First-principles data

When Ga2Ce (space group P6/mmm) is calculated with GGA-PBE, the crystallographic density D_x is 6.89 g/cc, the E_hull (compound itself excluded from the hull) is -27 meV per atom, the cohesive energy E_c is 3.80 eV/atom and the N(E_F) is 1.86 per eV per atom.

Experimentally, SnCl2 (Pnma) has a band gap of 3.9 eV. We ran G0W0@r2SCAN on cotunnite-type SnCl2 (space group Pnma) and found that its lowest direct r2SCAN+G0W0 bandgap is 4.98 eV and its r2SCAN-based G0W0 direct–fundamental gap difference is 0.22 eV.